ωB97X-D3(BJ) predicts that the transition state of the gas-phase oxidative addition Ru(CH3)Cp(CO) + CH3OH → RuH(CH3O)(CH3)Cp(CO) (on the singlet potential energy surface) has an O···H separation in the bond undergoing cleavage of 1.52 angstrom, an O–H Mayer BO (bond being broken) of 0.21, a Ru···O separation in the nascent bond of 2.10 angstrom, a Mayer bond order of the forming Ru-O bond of 0.56, a Ru···H separation in the nascent bond of 1.58 angstrom and a Mayer bond order of the forming Ru-H bond of 0.66.
ωB97X-D3(BJ) gives the gas-phase reaction between W(CH₃)₆ and atomic O yielding W(CH₂)(CH₃)₅ and OH by abstraction a r(O–H) for the bond formed in the second product of 0.98 angstrom, a Mayer bond order of the second product's new oxygen–hydrogen bond of 0.99 and a Hirshfeld (stockholder) charge on the second product's O atom of -0.17 e.
ωB97X-D3(BJ) gives the pre-reaction complex of the gas-phase oxidative addition Ru(CH₂CHCHCH₂)(CO)₂ + H₂O → RuH(CH₂CHCHCH₂)(OH)(CO)₂ (multiplicity: singlet) a length of the O–H bond that is cleaved in the reaction of 0.97 angstrom, a Mayer bond order (MBO) of the O–H bond cleaved during the reaction of 0.96, a Ru-O internuclear distance for the bond formed in going from reactants to products of 2.32 angstrom, a Ru-O MBO (bond formed on reaction) of 0.25, a Ru-H internuclear distance for the bond formed in going from reactants to products of 2.70 angstrom and a Ru-H MBO (bond formed on reaction) of 0.00.